Compound	Space group	Case	experimental value	Theory	Remark	Result
PbZnSSe	P4/mmm, No. 123	at 4 GPa	-	PBE	-	mean density of states in a window of roughly ±0.2 eV centred on EF 0.212 states/eV per atom; average vF 7.403 10⁵ m/s
wurtzite magnesium monoxide	-	+1% biaxial strain in the (11-20) plane	unstrained MgO (phase not stated): band gap 7.8 eV (bulk value, approximate)	LDA	-	calculated energy gap 3.36 eV
Ti4Ir7Ge6	Im-3m	-	-	r²SCAN	doubtful: it includes the strain energy of another functional's geometry	enthalpy of formation -0.66 eV per atom
TaZr3C4	P-6m2, No. 187	-	-	PBE	doubtful	mean density of states in a window of roughly ±0.2 eV centred on EF 0.239 states/eV per atom
BiSbI	Cm, No. 8	-	-	HSE06@PBE	-	calculated minimum direct energy gap 0.771 eV
Nb2WMoS8	Pmm2, No. 25	+3% uniaxial strain along [100]	-	optB88-vdW	-	calculated energy gap 0.00 eV
Sr2CrV2O9	Cc, No. 9	-	-	PBE+U	-	enthalpy of formation -2.64 eV per atom
Sr2ZrTiO6	P4mm, No. 99	-	-	rigid-ion Morse (force field)	doubtful	average volume per atom 13.3 Å3/atom
In2NSb	P-4m2, No. 115	-	-	PBEsol	-	second-order elastic constant C11 33.71 GPa; second-order elastic constant C12 102.4 GPa; second-order elastic constant C13 68.84 GPa; second-order elastic constant C33 70.53 GPa; second-order elastic constant C44 12.00 GPa
Mg2CdZn5Te8	R3m, No. 160	-	-	PBE	-	enthalpy of formation -0.55 eV per atom
WMoSSe3	Cm, No. 8	+1.8% shear strain between [010] and [100]	-	PBE+D3(BJ)	-	static k value 13.9
SrBaZr2O6	P4/mmm, No. 123	on the lattice of SrPbZr2O6	-	PBE0@PBE	-	calculated minimum direct energy gap 6.140 eV
Zn4SSe2Te	P3m1, No. 156	-	-	PBE	doubtful: the gap is so narrow that the bands may be inverted	effective mass of electrons 0.10 m_e
SnSi3	Fmm2, No. 42	-	-	PET-MAD-S 1.6 (machine-learned potential)	-	average volume per atom 24.8 Å3/atom
scandium orthotantalate	Cmc2_1, No. 36	-	-	PBEsol	-	a 3.717 Å; cell parameter along the b axis 15.70 Å; cell length c 5.194 Å; ρ 6.352 g/cm³; average nearest-neighbor distance ⟨dNN⟩ 1.955 Å; min. O–1NN distance 1.841 Å
NbW2TaSi5	Cm, No. 8	-	-	SCAN	-	mean density of states in a window of roughly ±0.2 eV centred on EF 0.343 states/eV per atom